Computed values

Formula	Space group	Case	Method	on-site magnetic moment of V in the -3 charge state, integrated over the PAW sphere [μ_B]
B-Ta2O5	C2/c	vanadium (V, which isn't a vacancy) on Ta's site	DFT-r2SCAN	2.25
wurtzite BeO	P63mc	vanadium (V, which isn't a vacancy) on Be's site	DFT-r2SCAN	2.80